DFT results

Formula, Symmetry, System, Method, Remark, Result
orthorhombic Np-Ru-Ga compound NpRuGa2(112), Cmcm, -, DFT (r2SCAN), "on (112), with the saddle 0.32 eV below the gas", r2SCAN activation energy for H2O dissociation from the gas phase 0.00 eV
MoIr2, Pnma, (010) surface, DFT (r2SCAN), "on (010), with the saddle 0.33 eV below the gas", r2SCAN activation energy for H2O dissociation from the gas phase 0.00 eV
orthorhombic Sr-Ni-Ga compound Sr3Ni2Ga3(010), Cmcm, -, DFT (r2SCAN), "on (010), with the saddle 0.87 eV below the gas", r2SCAN activation energy for H2O dissociation from the gas phase 0.00 eV
Y3MgZn4, R-3m, (01-18) surface, DFT (r2SCAN), "on (01−18), with the saddle 0.79 eV below the gas", r2SCAN activation energy for H2O dissociation from the gas phase 0.00 eV
orthorhombic Hf-Zr compound HfZr7(010), Immm, -, DFT (r2SCAN), "on the Zr side of (010), with the saddle 0.84 eV below the gas", r2SCAN activation energy for H2O dissociation from the gas phase 0.00 eV
Pt6AlSn, P4/mmm, (112) surface, DFT (r2SCAN), "on (112), with the saddle 0.13 eV below the gas", r2SCAN activation energy for H2O dissociation from the gas phase 0.00 eV
Tc3Ni, P63/mmc, (0001) surface, DFT (r2SCAN), "on (0001), next to Tc", r2SCAN activation energy for H2O dissociation from the gas phase 0.18 eV; r2SCAN H2O* dissociation barrier 0.66 eV; ETS for H2O dissociation in r2SCAN 0.18 eV
Y4Ge3, I-43d, (211) surface, DFT (r2SCAN), "on the first side of (211), with the saddle 1.03 eV below the gas", r2SCAN activation energy for H2O dissociation from the gas phase 0.00 eV
tetragonal molybdenum iron boride (Mo2FeB2), P4/mbm, (201) surface, DFT (r2SCAN), "on (201), with the saddle 0.07 eV below the gas", r2SCAN activation energy for H2O dissociation from the gas phase 0.00 eV
tetragonal Y4Cu2AuSb8 (yttrium copper gold antimonide), P-4m2, (001) surface, DFT (r2SCAN), "on the Y side of (001), O next to Y, H to Sb and Y", r2SCAN activation energy for H2O dissociation from the gas phase 0.06 eV; r2SCAN H2O* dissociation barrier 0.90 eV; ETS for H2O dissociation in r2SCAN 0.058 eV
tetragonal ZrTa2N (zirconium tantalum nitride), P4/nmm, (001) surface, DFT (r2SCAN), "on (001), with the saddle 0.50 eV below the gas", r2SCAN activation energy for H2O dissociation from the gas phase 0.00 eV
hcp gadolinium(0001), -, -, DFT (r2SCAN), "on (0001), with the saddle 0.51 eV below the gas", r2SCAN activation energy for H2O dissociation from the gas phase 0.00 eV
orthorhombic Lu-In compound LuIn2(131), Cmmm, -, DFT (r2SCAN), "on (131), with the saddle 0.43 eV below the gas", r2SCAN activation energy for H2O dissociation from the gas phase 0.00 eV
Hf2S, C2/m, (001) surface, DFT (r2SCAN), "on (001), with the saddle 0.48 eV below the gas", r2SCAN activation energy for H2O dissociation from the gas phase 0.00 eV
tetragonal LiRu2B2 (lithium ruthenium boride), P4/mbm, (100) surface, DFT (r2SCAN), "on (100), with the saddle 0.10 eV below the gas", r2SCAN activation energy for H2O dissociation from the gas phase 0.00 eV
Ti8C5, R-3m, (01-12) surface, "the study of a molecule's splitting in DFT (r2SCAN, on a path from the gas that only a learned potential relaxed)", on the Ti2C side of (01−12), r2SCAN activation energy for H2O dissociation from the gas phase 0.00 eV
monoclinic HfNi3Si2 (hafnium nickel silicide), C2/m, (100) surface, DFT (r2SCAN), "on the second side of (100), with the saddle 0.90 eV below the gas", r2SCAN activation energy for H2O dissociation from the gas phase 0.00 eV
Nb3Ni2Si, Fd-3m, (111) surface, DFT (r2SCAN), "on the NbNi side of (111), with the saddle 0.87 eV below the gas", r2SCAN activation energy for H2O dissociation from the gas phase 0.00 eV
Ca2In, Pnma, (100) surface, DFT (r2SCAN), "on the first side of (100), with the saddle 0.80 eV below the gas", r2SCAN activation energy for H2O dissociation from the gas phase 0.00 eV
cubic Ni-Pd compound NiPd3(111), Pm-3m, -, DFT (r2SCAN), "on (111), O next to Ni, H to Ni and Pd", r2SCAN activation energy for H2O dissociation from the gas phase 0.37 eV; r2SCAN H2O* dissociation barrier 0.93 eV; ETS for H2O dissociation in r2SCAN 0.373 eV
312 MAX phase C2GeTi3(10-10), -, -, DFT (r2SCAN), "on (10−10), with the saddle 0.34 eV below the gas", r2SCAN activation energy for H2O dissociation from the gas phase 0.00 eV
tetragonal Hf2TiSi2 (hafnium titanium silicide), P4/mbm, (001) surface, DFT (r2SCAN), "on the Hf side of (001), with the saddle 0.91 eV below the gas", r2SCAN activation energy for H2O dissociation from the gas phase 0.00 eV
C11b molybdenum digermanide(001), -, -, DFT (r2SCAN), "on (001), next to Ge", r2SCAN activation energy for H2O dissociation from the gas phase 0.53 eV; r2SCAN H2O* dissociation barrier 0.70 eV; ETS for H2O dissociation in r2SCAN 0.525 eV; r2SCAN energy of H2O fragments coadsorbed on neighboring sites -0.43 eV
ZrTaSb, I4/mmm, (001) surface, DFT (r2SCAN), "on (001), next to Zr", r2SCAN activation energy for H2O dissociation from the gas phase 0.36 eV; r2SCAN H2O* dissociation barrier 1.08 eV; ETS for H2O dissociation in r2SCAN 0.36 eV; r2SCAN energy of H2O fragments coadsorbed on neighboring sites -1.05 eV